Simulation summary

Crystal & Space group & System & Method & Result \\
\hline
LaO$_{6}$SbSc$_{2}$ & R32, No. 155 & - & MACE-MPA-0 (machine-learned potential) & formation energy -3.0 eV per atom \\
LiRhIn2 & Fm-3m & - & CHGNet 0.3.0 (machine-learned potential) & volume 17 Å³ per atom \\
wurtzite-derived magnesium germanium nitride & - & uniaxial [001] strain of +0.75% & PBEsol & volume 12 Å³ per atom \\
AsPTa$_{2}$ & P-6m2, No. 187 & uniaxial [11-20] strain of +3% & r2SCAN & volume 17 Å³ per atom \\